Calculated properties

Task: estimate the r2SCAN+rVV10 result for RuBi$_4$Br$_2$ (C2/m).
Answer: ΔH$_f$ -0.33 eV/atom

Task: estimate the r2SCAN+U+rVV10 result for MnOCl$_2$ (Immm).
Answer: ΔH$_f$ -1.08 eV/atom

Q: What does HSE06+D3 give for SrMgI4 (P2/m)?
A: The ΔH$_f$ is -1.53 eV/atom.

Q: What does r2SCAN+rVV10 give for CsRuCl$_6$ (R-3)?
A: The ΔH$_f$ is -1.19 eV/atom.

Task: estimate the r2SCAN+U result for Rb$_2$MoF$_6$ (I4/mmm).
Answer: ΔH$_f$ -2.97 eV/atom

Task: estimate the r2SCAN+rVV10 result for Mg$_5$Po$_3$Te$_2$ (Cmc2$_1$).
Answer: ΔH$_f$ -0.83 eV/atom

Q: What does DFT (r2SCAN) give for CsMn$_4$AsN$_2$ (P4/mmm)?
A: The ΔH$_f$ is -0.42 eV/atom.

Q: What does DFT (r2SCAN) give for Au2MnGa (P4/mmm)?
A: The ΔH$_f$ is -0.20 eV/atom.

Q: What does DFT (r2SCAN) give for Li2MnReO6 (R3)?
A: The ΔH$_f$ is -1.95 eV/atom.

As measured, GaTe (C2/m) has a formation enthalpy of -78 kJ/mol (298 K, calorimetry).
Task: estimate the r2SCAN+D4 result for monoclinic GaTe (C2/m).
Answer: ΔH$_f$ -0.42 eV/atom

Q: What does r2SCAN+rVV10 give for Ba2CuF6 (Cmce)?
A: The ΔH$_f$ is -3.48 eV/atom.

Q: What does r2SCAN+U+rVV10 give for Co$_3$CrI$_8$ (C2/c)?
A: The ΔH$_f$ is -0.34 eV/atom.

Task: estimate the r2SCAN+rVV10 result for MgBi (P-3m1).
Answer: ΔH$_f$ -0.17 eV/atom

Task: estimate the r2SCAN+U result for SrLaTi$_2$O$_6$ (Imm2).
Answer: ΔH$_f$ -3.51 eV/atom

Q: What does r2SCAN+rVV10 give for RbBiAl$_2$O$_6$ (P312)?
A: The ΔH$_f$ is -2.24 eV/atom.

Experimentally, As2O3 (claudetite, P21/c) has a formation enthalpy of -655.88 kJ/mol (298 K).
Task: estimate the r2SCAN+D4 result for As$_2$O$_3$ (Cc).
Answer: ΔH$_f$ -1.29 eV/atom

Task: estimate the r2SCAN+D4 result for S$_7$O (P2$_1$).
Answer: ΔH$_f$ -0.13 eV/atom

Q: What does DFT (r2SCAN) give for MgV$_4$O$_5$ (C2/m)?
A: The ΔH$_f$ is -2.36 eV/atom.

Task: estimate the DFT-PBE result for AgCr$_2$S$_3$Cl (R-3m).
Answer: ΔH$_f$ -0.62 eV/atom

Q: What does DFT-PBE give for ScRu$_2$Be$_3$ (P6/mmm)?
A: The ΔH$_f$ is -0.31 eV/atom.

In the lab, Mn(OH)3 (phase not stated) shows a formation enthalpy of -221 kcal/mol (298 K).
Task: estimate the r2SCAN+rVV10 result for Mn(OH)$_3$ (Cc).
Answer: ΔH$_f$ -1.42 eV/atom

Task: estimate the rev-vdW-DF2 result for KAuTe (Cmcm).
Answer: ΔH$_f$ -0.61 eV/atom

Q: What does DFT (r2SCAN) give for CsNaZrF$_6$ (F-43m)?
A: The ΔH$_f$ is -3.64 eV/atom.

Task: estimate the DFT (r2SCAN) result for K$_2$CoCrS$_4$ (C2).
Answer: ΔH$_f$ -1.01 eV/atom